Simulation summary

rev-vdW-DF2 gives a supported Al_3 cluster on NH₂- and NH-covered β-Si₃N₄(10-10) (4.5 and 4.5 per nm², respectively) (unreacted adsorbed state) (remark: the same calculation in r2SCAN+rVV10 missed its lab check; an atom lies within the surface; the flat form isn't level) an energy of the heaped or upright form relative to the flat-lying form of 0.14 eV. hybrid DFT (HSE06) gives an O vacancy holding one H (charge 0; as H on metal; the missing O was bonded to 1 In and 2 Ga; nearest metals Ga at 1.8 Å, Ga at 1.9 Å, In at 2.5 Å, In at 3.3 Å and Ga at 3.4 Å) in amorphous ternary oxide containing indium and gallium in a mole ratio of 1 to 2 (remark: not checked against measurements; a learned potential made the glass) an E(q) − [E(q+1) + E(q−1)]/2 (positive means charge state q is never stable) of 1.07 eV.